First-principles data

* Y6Si2CI6 (C2/m): r2SCAN+D3(BJ) (remark: doubtful) CBM effective mass 0.43 m₀
* YTlSeTe (P-6m2): HSEsol CBM effective mass 0.39 m₀
* Rb6Tl3As2P (C2): r2SCAN (remark: doubtful) CBM effective mass 0.88 m₀
* Tl2O6BrCl (R3m): rVV10 CBM effective mass 0.93 m₀
* Ga2Se5 (C2/m): r2SCAN+D3(BJ) CBM effective mass 0.23 m₀
* MgTl2Cl4 (C2/m): HISS CBM effective mass 0.91 m₀
* Mg2Ge2Sb3As (C2): r2SCAN CBM effective mass 0.08 m₀
* Cd2Be4Se5S (P1): HSE06 CBM effective mass 0.24 m₀
* CuAgAs2O4 (P1): PBEsol CBM effective mass 1.39 m₀
* Be2Zn2Te3S (Cm): HSE06 CBM effective mass 0.36 m₀
* AcCuF6 (R-3m): vdW-DF2 CBM effective mass 1.33 m₀
* In2TiF6 (C2/m): PBEsol CBM effective mass 1.42 m₀
* SnSSe (P63mc), 2D form, 1L: rev-vdW-DF2 CBM effective mass 0.35 m₀
* GeSiS3 (P21/c): rVV10 CBM effective mass 0.55 m₀
* YHBrI (P63mc): r2SCAN+D3(BJ) CBM effective mass 0.92 m₀
* MgZrO3 (Pnma): HSE06 CBM effective mass 1.07 m₀
* CdBr2 (R-3m), 2D form, N = 3 layers: HSE06+D3 CBM effective mass 0.30 m₀
* ZrGe3O8 (P2): HSE06 CBM effective mass 0.38 m₀
* Sc5As3Se3 (Pmm2): rMS-RPBEl CBM effective mass 1.47 m₀
* CaTlSCl (R3m), 2D form, 1L: TASK CBM effective mass 0.96 m₀
* CaSn2S5 (Pmmn), sheet, 3 layers: HSE06+D3(BJ) CBM effective mass 0.28 m₀
* ringwoodite (Mg2SiO4): AM05 CBM effective mass 0.39 m₀
* Al2SnTe (I-42d): TASK CBM effective mass 0.35 m₀
* BaPb4Te4S (Immm): r2SCAN CBM effective mass 0.19 m₀